First-principles data

tetragonal ordered AlAs0.5Sb0.5 (P-4m2), (001)-plane biaxial strain: +2.4%, cell clamped out of plane; rSCAN; elastic strain energy: 12.77 meV atom⁻¹; average in-plane normal stress (+ tensile, − compressive): 3.148 GPa
triclinic ordered HgAs0.25P1.75 (P1); PET-OMat-S (machine-learned potential); modulus of rigidity (Hill average): 25.06 GPa; aggregate Young's modulus Y (VRH): 64.54 GPa; maximum phonon frequency at Γ (simulation cell): 438.2 cm^-1; formation energy referenced to the Pna21 phases of HgP2 and HgAs2: 7.888 meV atom⁻¹; Poisson's ratio (Hill): 0.287; polycrystalline longitudinal sound velocity: 3.682 km/s
Pt4NiAu (P4/mmm); MACE-MPA-0 (machine-learned potential); compression modulus: 218 GPa
monoclinic Sr2WO5 (C2/c), (001)-plane biaxial strain: -2.4%; r2SCAN; maximum phonon frequency at Γ (simulation cell): 872.1 cm^-1; elastic strain energy: 9.578 meV atom⁻¹; average in-plane normal stress (+ tensile, − compressive): -4.556 GPa
trigonal potassium silicide (KSi) (P3m1); r2SCAN+D3(BJ); ΔH_f: 0.0 eV/atom
Lu2Mn3NiGa4 (C222); v2-sregTM (remark: not the ground state); net spin moment: 0.8 μB per atom
triclinic ordered Cd0.5Zn0.5SiSb0.5P1.5 (P1), under 2 GPa pressure; HSE06; theoretical E_gap: 1.6 eV
tetragonal Si5Sn (I-4m2); LDA; theoretical E_gap: 0.2 eV
Au2InGaO4 (Pmma); HSE06; theoretical direct band gap: 1.027 eV
MgZnI2 (P63/mmc); HSE06; theoretical E_gap: 2.6 eV
orthorhombic PdPt5Ge3 (Amm2); r2SCAN (remark: doubtful: the cell and its end members may not have kept one structure); formation energy referenced to the P-62m phases of Pt2Ge and Pd2Ge: -22.56 meV atom⁻¹
trigonal BaSr2NiSi2O8 (P-3m1); CAM-B3LYP; cell volume per atom: 13 A^3/atom